Computed values

According to PBEsol, zinc-blende InP has an onsite force constant Φii of the phosphorus atom along any direction of 10.2 eV/Å². At the HSE06 + Boltzmann transport with a constant mean free path level, the Y-Ni-In compound Y11Ni4In9 in Cmmm (r2SCAN-optimized geometry with lattice parameters c < a < b) (remark: the same calculation in r2SCAN missed its lab check; the mean Hall coefficient's sign depends on the scattering that is assumed; so anisotropic that a polycrystal's value can lie far from the mean) shows a weak-field ordinary Hall coefficient at 295 K with the magnetic field along the a axis of -5.70 ×10⁻¹⁰ m³/C, an ordinary RH (B ∥ b, B → 0, 295 K) of -3.65 ×10⁻¹⁰ m³/C, a low-field ordinary Hall coefficient RH at 295 K for B ∥ c of 20.5 ×10⁻¹⁰ m³/C and a 295 K ordinary Hall coeff. (low field, avg. over directions, − for electrons, + for holes) of 3.71 ×10⁻¹⁰ m³/C. According to transition-state theory on optB88-vdW//r2SCAN+rVV10 (no better than guessing on published processes), the initial uptake of isopropoxodimethylaluminium after the inhibitor bis(dimethylamino)dimethylsilane (100 Pa; a full layer wherever it stays) on clean Cu(111) vs. amorphous SiO2 with 4.1 OH/nm² (precursor supplied at 10 Pa) (remark: r2SCAN+rVV10 missed its lab check on sticking probabilities; first steps on ideal surfaces, not a film's selectivity; one patch of a glass that a learned potential made; the limits are for a further step that takes 1 s or no time; the reference surface relaxed to a lower form; the slab has a lower form; this approach missed its lab check on selectivity; uptake on Cu(111) may be too high; uptake on SiO2 is rough) has a lower limit of the common logarithm of the Cu(111)-to-SiO2 uptake-rate ratio at 350 °C of 0.4 and an orders of magnitude by which uptake on Cu(111) is faster than on SiO2 at 350 °C, upper limit of 1.5. According to r2SCAN+rVV10 with PBEsol's Born charges and ε∞, Hf-doped BaTiO3 perovskite (1 Hf replacing Ti per 8 f.u.) (single-domain R3m phase at 0 K, strain fixed at the stress-free geometry, pseudocubic a ≤ b ≤ c) (remark: this method missed its lab check; the cell is polar, so this may be a frozen ferroelectric's response) has a secant permittivity along c between ±1 MV/cm of 42.0, a ΔPc at 1 MV/cm (E ∥ c, stiffer sense) of 3.24 μC/cm², a charged energy density at 1 MV/cm along c, in the less polarisable sense of 1.58 J/cm³, a P(1 MV/cm) − P(0) along c in the softer sense of 4.01 μC/cm² and an ESD at 1 MV/cm (along c, softer polarity) of 2.10 J/cm³. At the BEEF-vdW on rev-vdW-DF2 geometries level, an ordered monolayer of the thiol C4H10S (R-SH → RS* + H*, R = butyl, H* on a surface anion) on bare Cu2O(111) (3.23 molecules per nm², 1 per cell) (remark: not checked against measurements; a non-stoichiometric surface may be more stable; includes a rearrangement of the surface) shows a SAM formation energy per molecule vs the unfunctionalized surface and gas-phase precursor (negative if exothermic) of -1.75 eV. According to PBEsol on r2SCAN geometries, interstitial Co at the extrinsic stacking fault on (111) in Si in Fd-3m (charge +1) (remark: not checked against measurements) has a segregation energy at the most favorable site in or next to the fault (negative if bound) of 0.003 eV. According to harmonic transition-state theory on optB88-vdW//rev-vdW-DF2, the bond scission of adsorbed CH3CH2CH2CH2 that gives CH3CH2CH2CH* and H* on platinum (111) (remark: the same calculation in rev-vdW-DF2 missed its lab check on barriers) has a lg(k_fwd/s⁻¹) at 200 °C of 5.1, a lg(k_fwd/s⁻¹) at 300 °C of 6.5, a lg(k_fwd/s⁻¹) at 400 °C of 7.5 and a log10 of the backward rate constant in site⁻¹ s⁻¹ at 300 °C and unit coverages of 6.7. At the optB88-vdW//rev-vdW-DF2 level, an atomic P overlayer on Si-terminated IrSi(011), with axes b < a < c (periodic surface cell of 1.57 square nanometres) (remark: not checked against measurements; lies above a mixture of thinner and denser layers in rev-vdW-DF2) shows an average formation energy per adsorbate at a coverage of 2.5 nm⁻², relative to gas-phase PH3 and H2 of -0.69 eV and an average formation energy per adsorbate at a coverage of 12.7 nm⁻², relative to gas-phase PH3 and H2 of -0.65 eV. At the HSE06+rVV10 on r2SCAN+rVV10 geometries level, one Mo atom on free-standing monolayer 1T-SnS2 with one S vacancy in the upper face (remark: not checked against measurements; from below, a trap on the path costs more to leave; the highest hop lies on one face, not in the crossing) shows a through-sheet diffusion barrier from above, starting at the landing site of 1.07 eV and an Ea for penetration of the sheet from below, from the landing site of 1.33 eV. According to HSE06, a vacant indium site next to a hafnium-on-indium substitution (Va_{In}–Hf_{In}) in indium gallium zinc oxide (InGaZnO4) in P2/m (Ga and Zn ordered in rows, charge -1, spin 1/2, on the In site with 6 O at a mean 2.19 Å and the In site with 6 O at a mean 2.19 Å, about C1 symmetry, nucleus: In with 6 O at 2.14 to 2.22 Å, 5.07 Å from the atom with the most spin) (remark: the isotropic part lacks core polarization) has an A(¹¹⁵In) principal value (smallest in magnitude) of -4.79 MHz, an intermediate-magnitude principal value of the ¹¹⁵In hyperfine tensor of -5.45 MHz and a principal ¹¹⁵In hyperfine coupling constant of largest magnitude of -5.62 MHz. According to transition-state theory on ωB97M-V//r2SCAN+rVV10, acetic acid adsorbed on amorphous TiO2 surface with an OH density of 4.1 nm⁻² (cell footprint 1.46 nm², gas pressure set to 10 Pa) (remark: not checked against measurements; one patch of a glass that a learned potential made) has a log10 θ_mol,eq (fractional, non-reactive) at 250 °C of -2.2. At the ωB97M(2)//PBE0-D3(BJ) level, the gas-phase reaction Mn(MeCp)(CO)3 → Mn(CO)3 + MeCp (remark: not checked against measurements; far from the other functionals; a ground state's spin is unsure) shows a DH_298 (bond dissociation enthalpy) of 640.8 kJ mol⁻¹. At the ωB97M-V/SMD//B3LYP-D4 with no outer waters level, aqueous-phase [In(C2H3N)(H2O)5]3+ (octahedral, singlet, ligand bound by 1 N; ligand, in any protonation state: acetonitrile) shows a Wiberg bond order of the In–N bond to the ligand of 0.41, a minimum indium–water Wiberg bond index of 0.32 and a highest WBI among the In–H2O bonds of 0.33. At the r2SCAN-D4//PBE0-D3(BJ) level, the gas-phase reaction Sb(NEtMe)3 → Sb(NHMe)(NEtMe)2 + C2H4 (remark: not checked against measurements) shows a one-step enthalpic barrier at 298 K of 243.0 kJ mol⁻¹. According to RPBE//rev-vdW-DF2, the transfer of one fluorine atom from adsorbed Mo(NH3)F6 to the Mo/N-terminated β-Mo2N(001) surface to leave adsorbed Mo(NH3)F5 (remark: this method puts whole depositions too far uphill) has an energy of reaction with all species adsorbed separately of -0.31 eV. According to r2SCAN-D4//ωB97X-D3(BJ), the gas-phase dissociative electron attachment e⁻ + RuMe2 → RuMe + CH3⁻ (remark: not checked against measurements) has a thermodynamic threshold (T = 0 K) of 2.43 eV.